{"compound": "ordered BaS0.25Se0.75", "space_group": "R-3m", "system": "same cell size and shape as Pb4SSe3", "method": "DFT-r2SCAN", "remark": "without LO-TO splitting", "highest zone-center phonon [cm-1]": 267}
{"compound": "Sr3OSe2", "space_group": "P-3m1", "system": "on the lattice of Sr3OS2", "method": "TM", "theoretical smallest direct gap [eV]": 2.450}